DFT results

At the B3LYP-D4/C-PCM level, the intermediate in the aqueous cleavage of the Si-Si bond of Si(SiH3)2F-SiH3 (a cluster model of silicon) by acid hydrolysis with H3O⁺ (3 further explicit waters, etchant at 1 mol/L, associative path; at this point: adduct) (remark: a structure keeps a stray imaginary mode) shows a silicon–silicon separation along the bond to the leaving group of 2.346 Å, a new Si–O bond length of 2.051 Å and a ∠(new bond, bond to LG) of 90 deg. At the B3LYP-D4/C-PCM level, the first transition state in the aqueous oxidation of the Si-Si bond of SiH2-SiH2 in the ring SiH2(SiH2)5 (a cluster model of amorphous silicon) by H2O2 (3 further explicit waters, etchant at 1 mol/L, multistep oxidation; at this point: Si-O forms and 2 H transfers) shows a silicon–silicon separation along the bond to the leaving group of 2.360 Å, an imaginary frequency (absolute value) of 486 cm-1, a Si···O distance for the bond being formed of 2.021 Å and a ∠(forming bond, bond to LG) of 85 deg. At the B3LYP-D4/C-PCM level, the third transition state in the aqueous cleavage of the Si-Si bond of Si(OH)2-Si on an edge of a ten-atom cage cut from silicon and capped with H, as on a (100) face (a cluster model of silicon) by OH⁻ with N(CH3)4⁺ (3 further explicit waters, etchant at 1 mol/L, its parts already together, associative path; at this point: H transfer) shows a silicon–silicon separation along the bond to the leaving group of 4.202 Å and an imaginary frequency (absolute value) of 1475 cm-1.